Pb3SnTe4 in P4/mmm by GGA-PBEsol -> volume 32.9 Å³/atom